First-principles data

1. tetragonal MgHfRh4Zn2 (I4mm): r2SCAN atomic volume 15 A^3/atom
2. monoclinic Ru2Ta2C3 (C2/m): r2SCAN+rVV10 atomic volume 12 A^3/atom
3. tetragonal carbon ditelluride (P4_2/mnm), under an applied pressure of 1.5 GPa: rev-vdW-DF2 atomic volume 30 A^3/atom
4. orthorhombic ordered Sn0.6Si0.1Ge0.3 (Imm2): PBEsol atomic volume 29 A^3/atom
5. orthorhombic TaMo3Ni2Co2 (Fmm2): PBEsol atomic volume 13 A^3/atom
6. tetragonal Cr4Ru (I4/m), (100) biaxial strain, ε = -3%: MACE-MPA-0 (machine-learned potential) atomic volume 12 A^3/atom
7. tetragonal Ni5PbSi (P4/mmm): TM atomic volume 13 A^3/atom
8. tetragonal CePtSi (I4_1md), under an applied pressure of 3 GPa: OFR2 atomic volume 20 A^3/atom